Formula & Space group & Case & Method & Remark & Result \\
\hline
La at an Ta site in a-Ru$_{37}$Ta$_{37}$N$_{26}$ & - & average over sites & PBEsol on r2SCAN geometries & not checked against measurements; a learned potential made the glass; some hops don't start from their lowest state; only 1 site gave a value; sites were chosen for an easy hop of the host's atom & E$_{b}$(solute–V_Ta), neighbouring pair, positive for attraction 0.33 eV; migration barrier into a neighboring Ta vacancy 0.38 eV; activation energy of the vacancy hop relative to that of Ta itself (difference in barriers minus vacancy binding) -1.38 eV \\
gaseous VO(OH) & - & name: hydroxooxovanadium & binary-encounter-Bethe (BEB) theory on G0W0 levels//ωB97X-D3(BJ) & not checked against measurements & electron-impact total ionization cross section (TICS) at 70 eV 7.92 Å²; electron-impact total ionization cross section (TICS) at 100 eV 8.05 Å²; electron-impact total ionization cross section (TICS) at 200 eV 6.92 Å²; electron-impact total ionization cross section (TICS) at 500 eV 4.36 Å²; electron-impact total ionization cross section (TICS) at 1000 eV 2.73 Å² \\
amorphous In-Ga mixed oxide with a molar In-to-Ga ratio of 2:1 & - & Ga atom (neighbours O at 1.80, 1.88 and 1.91 Å; H at 1.74 Å; nearest metal In at 3.21 Å; 1.74 Å from the defect) at an O vacancy holding two H (charge +2; as one H on metal and a hydroxyl; the missing O was bonded to 2 In and 1 Ga; nearest metals Ga at 1.9 Å, In at 2.2 Å, In at 2.2 Å, In at 3.4 Å and In at 3.7 Å) & LAK ΔSCF on r2SCAN geometries & not checked against measurements; a learned potential made the glass; without the cell's charged background, about 0.2 eV higher per unit of positive charge & Ga 2p core-level shift (CLS) from the mean Ga binding energy in the pristine film 0.46 eV \\
F diffusion along the Σ3 (111)[1-10] symmetric tilt grain boundary in fcc Al & - & - & r²SCAN & this method missed its lab check & E$_{m}$ of the F–vacancy complex on Al sites, ∥ [1$\bar{1}$0] 0.99 eV; E$_{m}$ of the F–vacancy complex on Al sites, ∥ [11$\bar{2}$] 0.99 eV; diffusion barrier of interstitial F along [1$\bar{1}$0] 0.51 eV; diffusion barrier of interstitial F along [11$\bar{2}$] 0.51 eV \\
(101) surface of α-cristobalite SiO$_{2}$ with a single-silanol density of 4.9 nm⁻² & - & Sn atom (in C6H18SbSi2Sn; bonded to Sb, and to O of the surface) of the adsorbed product of the step O-SnCl* + Sb(SiMe3)3 → O-Sn(Sb(SiMe3)2)* + SiMe3Cl (earlier: SnCl2 binds at O-H and loses Cl as HCl), adsorbate coverage of 0.61 per nm² & HSE06 ΔSCF on r2SCAN+rVV10 geometries & its lab check passed, but had no case like this; its calibration, in a metal, may not carry over; the product may have lower forms; less sure, as electrons probably drifted into a level that the hole pulls down & binding energy E$_{b}$ of the tin 3d5/2 level with respect to the vacuum level of the surface without adsorbates (calibrated to one measured line) 491.75 eV \\
alpha-Al$_{2}$O$_{3}$ & - & point defect $\mathrm{Os_{Al}}$, charge +3, spin 1, about C1 symmetry, nucleus: O with 1 Os at 1.84 Å and 3 Al at 1.94 to 2.19 Å, 1.84 Å from the atom with the most spin & HSE06 & - & p contribution to the site's PAW-sphere spin magnetisation 0.083 electrons \\
CH$_{3}$C(C)NCCHN* → CH$_{3}$C(C)NC* + HCN* on the (110) face of CoAl, Al/Co-terminated, with 3.3 AlCl nm⁻² preadsorbed & - & slab area 0.91 × 10⁻¹⁴ cm² per cell & harmonic transition-state theory on r2SCAN+rVV10//rev-vdW-DF2 & the same calculation in rev-vdW-DF2 missed its lab check on clean surfaces' barriers; the barrier may be too high, as the path starts above the reactants' lowest state; the energy of spin polarization is rev-vdW-DF2's; the slab's lower magnetic state isn't used & lg(k$_{fwd}$/s⁻¹) at 200 °C 0.4; lg(k$_{fwd}$/s⁻¹) at 300 °C 2.8; lg(k$_{fwd}$/s⁻¹) at 400 °C 4.5; log10 of the reverse rate constant in s⁻¹ at 300 °C, per site at unit coverages -8.0 \\
clean Si(001)-2×1 & - & band of the Ge-H stretch of GeH3 bonded to Si (the higher in wavenumber of 2 such; one mode per cell) at the reacting site after the step GeH4(g) → GeH3* + H* (at the two atoms of one dimer (bare Si and bare Sn)), 2.4 nm² cell & r2SCAN+rVV10 & the product may have lower forms & harmonic frequency 2138 cm⁻¹; fundamental frequency in the Morse oscillator model 2061 cm⁻¹; harmonic wavenumber with deuterium substituted for hydrogen 1522 cm⁻¹ \\
bare amorphous InGaZnO4 & - & band of the symmetric C-H stretch of CH3 bonded to Ga (one mode per cell) at the reacting site after the step AlMe2* → AlMe* + Me* (earlier: AlMe3 monomer dissociates at its bond to Me), 1.2 nm² cell & PBEsol & one small patch, and a learned potential made the glass; the product may have lower forms & average interatomic distance in the bonds that stretch 1.101 angstrom \\
(100) ScF$_{3}$ at the fivefold site & - & ligand transfer F* + SiHCl(CH3)2 → Cl* + SiHF(CH3)2, which hands Cl to a top Sc atom (originally bonded to 5 F), periodic surface cell, 1.62 nm² in area & rev-vdW-DF2//r2SCAN+rVV10 & not checked against measurements & initial-state adsorption energy E$_{ads}$ (negative values indicate binding) -0.84 eV; ΔE$_{rxn}$ (separated reactants → separated products) -0.23 eV; reaction energy before product desorption, relative to the separated reactants -0.81 eV; desorption energy (E$_{des}$) of the gas-phase product 0.58 eV \\
abstraction reaction Al(C$_{2}$H$_{5}$)$_{3}$ + O → Al(C$_{2}$H$_{4}$)(C$_{2}$H$_{5}$)$_{2}$ + OH in the gas phase & - & - & ωB97X-D3(BJ) & - & ΔS‡ for the triplet channel referenced to the isolated reactants (T = 298 K, p = 1 bar) -122.7 J/(mol K); ZPE term in the triplet-channel enthalpy barrier referenced to infinitely separated reactants -14.0 kJ/mol \\
6-atom W cluster on the bare NiAl(110) surface & - & lowest-energy structure found, unreacted with the surface & r2SCAN+rVV10 & this method missed its lab check; a larger cell may hold a lower, longer shape; rests on an intact structure that is metastable against reacting with the surface & adatom detachment energy (one atom, final state an isolated adatom) 2.43 eV \\
InMe3 adsorbed on bare β-Si3N4(10-10) & - & coverage 0.76 per nm², reacted: split into InCH3 (on N) and 2 × CH3 (on Si), 2 In-C bonds opened & r2SCAN+rVV10 & - & E$_{ads}$,nl (nonlocal dispersion part of the adsorption energy) -0.40 eV \\
monoclinic ZrO$_{2}$ & P2$_{1}$/c, #14 & point defect $\mathrm{Pd_{Zr}}$, charge -3, spin 1/2, about C1 symmetry, nucleus: O with 4 Zr at 2.10 to 2.31 Å, 4.59 Å from the atom with the most spin & HSE06 & - & Fermi contact hyperfine coupling a$_{iso}$ of ¹⁷O -2.87 MHz; uniaxial hyperfine constant b of the oxygen-17 nucleus (A∥ = a + 2b) -0.77 MHz; e²qQ/h for ¹⁷O -0.76 MHz; asymmetry parameter η 0.18; integrated spin magnetization in the atom's Voronoi volume 0.005 electrons; p contribution to the site's PAW-sphere spin magnetisation 0.003 electrons \\
N diffusion along the coincidence interface of Ir(111) with two sheets of graphene & - & 13:16 coincidence cell, 13.9° rotation, graphene strained -0.5% and -0.5% & RPBE+D4 & the same calculation in r2SCAN missed its lab check; an idealized interface & activation energy for diffusion along [$\bar{1}$01] (including any defect formation energy) 0.91 eV; activation energy for diffusion along [1$\bar{2}$1] (including any defect formation energy) 0.91 eV; activation energy in the easiest direction minus the bulk value -1.20 eV; E$_{a}$,gb(min) − E$_{a}$,bulk + ΔE$_{seg}$ -4.43 eV \\
transition state in the aqueous cleavage of the Ge-H bond of Ge(SiH3)3-H (a cluster model of SiGe) by HF with H3O⁺ & - & 3 further explicit waters, etchant at 1 mol/L, its parts already together, direct path with no adduct; at this point: Ge-F forms, Ge-H breaks and 3 H transfers & ωB97M-V/SMD//B3LYP-D4 & - & Wiberg bond index of the Ge–H bond to the leaving group 0.40; IAO atomic charge at the Ge centre 0.12 e; IAO-derived partial atomic charge on the H being displaced -0.14 e; WBI of the forming Ge–F bond 0.20 \\